Calculated properties

The neutral zinc vacancy (site 2 of 2) in Zn₂HgCdS₄ (P3m1) (periodic cell with 32 atoms) was studied in DFT (PBEsol), where its average outward displacement of the defect's nearest neighbors equals -0.034 Å and its largest host-atom relaxation distance equals 0.254 Å.
The neutral oxygen vacancy (site 3 of 3) in Ir₃WO₈ (Cmmm) (periodic cell with 24 atoms) was studied in DFT (PBE), where its average outward displacement of the defect's nearest neighbors equals -0.103 Å and its largest host-atom relaxation distance equals 0.128 Å.
A neutral Zn vacancy (next to 3 S and 1 Se) in Zn3SSeTe (P3m1) (36-atom cell) was studied in DFT (PBE), where its average outward displacement of the defect's nearest neighbors equals 0.097 Å and its largest host-atom relaxation distance equals 0.213 Å.
A neutral germanium-on-silicon antisite defect (next to 4 Si) in GeSi₃ (Amm2) (biaxial ε_∥ = +0.75% on (112̄0), 32 atoms/cell) was studied in DFT (PBEsol), where its average outward displacement of the defect's nearest neighbors equals 0.034 Å and its largest host-atom relaxation distance equals 0.042 Å.